Calculated properties

nickel silicide NiSi (space group Pnma, No. 62), freestanding 0.84-nm-thick (001)-oriented thin film, 12 atomic planes, both surfaces ending in Si 0.59 Å above the adjacent Ni plane as cut, ordered H overlayer adsorbed on the upper surface at a coverage of 5.9 atoms nm⁻² by PBEsol on rescaled r2SCAN geometries → density of states at the Fermi energy per conductor atom 0.418 states/(eV atom)